Computed values

crystal, case, theory, remark, result
amorphous HfO2 with 6.7 OH per nm², "I atom (bonded to Hf of the surface; accepting an H bond from O) of reacted HI (split into I (on Hf) and H (on O)), coverage 0.84 per nm²", r²SCAN ΔSCF on r²SCAN+rVV10 geometries, "not checked against measurements; one small patch, and a learned potential made the glass; other products may be lower", "I 3d5/2 binding energy shift relative to I bonded to H in gas-phase HI -4.67 eV; I 3d5/2 CLS in the initial-state approximation, relative to I bonded to H in isolated HI molecules -2.53 eV; I 3d5/2 BE shift due to final-state effects, referenced to I bound to H in HI vapor -2.14 eV"
one W atom on free-standing monolayer 1H-WSe2 with one W vacancy, -, rev-vdW-DF2 on r²SCAN+rVV10 geometries, the same calculation in r2SCAN+rVV10 missed its lab check, "E_bind at the most favourable binding site, free-atom reference, positive when bound 14.00 eV; energy change from an adatom on the pristine sheet to the most stable site -12.68 eV"